Computed values

Q: What does DFT (r2SCAN) give for Ba2BiNbO6 [P4/mmm] (at 12 GPa) (remark: doubtful)?
A: The density of states within about 0.2 eV of the Fermi level is 0.131 states/eV per atom.

Q: What does PET-OMAD-S (machine-learned potential) give for rhombohedral MgGeN2 [R3m, #160] (+1% biaxial strain in the (0001) plane)?
A: The energy relative to the unstrained cell is 2.491 meV/atom and the mean in-plane stress, positive in tension is 3.179 GPa.